DFT results

Formula  Symmetry  Case  Theory  Remark  Result
CoSn2  Fm-3m  +0.5% biaxial strain in the (001) plane  r2SCAN+rVV10+SOC  -  density of states N(E) averaged over approximately E_F ± 0.2 eV 0.543 states/eV per atom; Fermi velocity averaged over the Fermi surface 5.865 10⁵ m/s; strain energy per atom 0.570 meV atom⁻¹; average in-plane normal stress (+ tensile, − compressive) 0.986 GPa
InGaTe  P3m1  +1% uniaxial strain along [0001]  r2SCAN meta-GGA  -  density of states N(E) averaged over approximately E_F ± 0.2 eV 0.309 states/eV per atom; Fermi velocity averaged over the Fermi surface 8.321 10⁵ m/s; strain energy per atom 0.326 meV atom⁻¹; uniaxial tensile stress (negative in compression) 0.319 GPa
orthorhombic Mg2CdNi3Zn2  Immm  lattice fixed to that of Mg2CdPd3Zn2  r2SCAN+rVV10  -  density of states N(E) averaged over approximately E_F ± 0.2 eV 0.386 states/eV per atom
TiRhCuGa  F-43m  +1.2% biaxial strain in the (111) plane  DFT-LDA  -  density of states N(E) averaged over approximately E_F ± 0.2 eV 0.823 states/eV per atom; Fermi velocity averaged over the Fermi surface 2.768 10⁵ m/s
GeSi6C  P3m1  on the lattice of SnSi6C  r2SCAN+SOC  -  density of states N(E) averaged over approximately E_F ± 0.2 eV 0.057 states/eV per atom
cubic Mo3P (trimolybdenum phosphide)  Pm-3n  lattice fixed to that of V3P  r2SCAN+SOC  -  density of states N(E) averaged over approximately E_F ± 0.2 eV 0.443 states/eV per atom
TiSSe  P63mc  -  r2SCAN+rVV10  -  density of states N(E) averaged over approximately E_F ± 0.2 eV 0.217 states/eV per atom
rhombohedral Ta2TiNb3  R-3m  lattice fixed to that of Ta2Nb3V  WC  -  density of states N(E) averaged over approximately E_F ± 0.2 eV 1.215 states/eV per atom
monoclinic La4SiSeS2  P2/m  lattice fixed to that of Y4SiSeS2  AM05  -  density of states N(E) averaged over approximately E_F ± 0.2 eV 0.393 states/eV per atom
cubic Ga3Ge  Fm-3m  -  r2SCAN meta-GGA  doubtful: the k-mesh, or the interpolation on it, may be too coarse  density of states N(E) averaged over approximately E_F ± 0.2 eV 0.341 states/eV per atom; Fermi velocity averaged over the Fermi surface 13.76 10⁵ m/s
tetragonal BaSr2CaPd  P4/mmm  -  DFT (PBEsol)  -  density of states N(E) averaged over approximately E_F ± 0.2 eV 0.827 states/eV per atom; polycrystalline shear modulus in the Voigt-Reuss-Hill approximation 11.26 GPa; polycrystalline Young's modulus (Hill) 28.81 GPa; elastic constant C11 41.83 GPa; elastic constant C12 10.79 GPa; elastic constant C13 12.98 GPa
orthorhombic La2GaSn  Amm2  -  r2SCAN meta-GGA  -  density of states N(E) averaged over approximately E_F ± 0.2 eV 0.940 states/eV per atom; Fermi velocity averaged over the Fermi surface 2.480 10⁵ m/s; direction-averaged Drude plasma frequency 2.708 eV; mean ρ_0 × λ over crystal directions 20.74 10⁻¹⁶ Ω m²
D022 TaNi3  I4/mmm  -  SCAN  -  density of states N(E) averaged over approximately E_F ± 0.2 eV 0.358 states/eV per atom; Fermi velocity averaged over the Fermi surface 4.573 10⁵ m/s
orthorhombic Rh5Ge3  Cmmm  lattice fixed to that of Rh5Sn3  r2SCAN+SOC  -  density of states N(E) averaged over approximately E_F ± 0.2 eV 0.494 states/eV per atom
orthorhombic SnSi3  Pmma  -3% strain along [001], no Poisson relaxation  HSE06 hybrid DFT  -  density of states N(E) averaged over approximately E_F ± 0.2 eV 0.062 states/eV per atom
orthorhombic Y2CoGe  Amm2  -  r2SCAN meta-GGA  -  density of states N(E) averaged over approximately E_F ± 0.2 eV 0.937 states/eV per atom; Fermi velocity averaged over the Fermi surface 2.382 10⁵ m/s
Heusler ZrPd2Al  Fm-3m  (001) plane strained biaxially by +1%  DFT (PBEsol)  -  density of states N(E) averaged over approximately E_F ± 0.2 eV 0.682 states/eV per atom; Fermi velocity averaged over the Fermi surface 3.917 10⁵ m/s; strain energy per atom 0.838 meV atom⁻¹; average in-plane normal stress (+ tensile, − compressive) 0.986 GPa
hexagonal Ti6AgGa  P-6m2  -  r2SCAN meta-GGA  doubtful: the average over energy may be far from the value at the Fermi level itself, and can even change the other way  density of states N(E) averaged over approximately E_F ± 0.2 eV 1.434 states/eV per atom
rhombohedral WRu3C4  R3m  -  HSE06 hybrid DFT  -  density of states N(E) averaged over approximately E_F ± 0.2 eV 0.328 states/eV per atom
cubic Ba2IrNiO6  Fm-3m  -  DFT (PBEsol)  -  density of states N(E) averaged over approximately E_F ± 0.2 eV 0.333 states/eV per atom; spin polarization near the Fermi level 54.45 %; largest on-site spin moment 1.677 μ_B
Cu3Au-type Au3Li  -  lattice fixed to that of Au3Cu  DFT (PBEsol)  -  density of states N(E) averaged over approximately E_F ± 0.2 eV 0.305 states/eV per atom; Fermi velocity averaged over the Fermi surface 7.307 10⁵ m/s; direction-averaged Drude plasma frequency 6.090 eV; mean ρ_0 × λ over crystal directions 13.29 10⁻¹⁶ Ω m²
rhombohedral BaCuInSn  R3m  lattice fixed to that of BaPdInSn  TM  -  density of states N(E) averaged over approximately E_F ± 0.2 eV 0.563 states/eV per atom; Fermi velocity averaged over the Fermi surface 3.696 10⁵ m/s
orthorhombic Ta2TiN3  Amm2  -  r2SCAN meta-GGA  -  density of states N(E) averaged over approximately E_F ± 0.2 eV 0.492 states/eV per atom; direction-averaged Drude plasma frequency 3.269 eV; mean ρ_0 × λ over crystal directions 14.34 10⁻¹⁶ Ω m²
tetragonal YTiCu2  P4/mmm  -  HSE12s  -  density of states N(E) averaged over approximately E_F ± 0.2 eV 0.513 states/eV per atom; spin polarization near the Fermi level -9.93 %; largest on-site spin moment 1.152 μ_B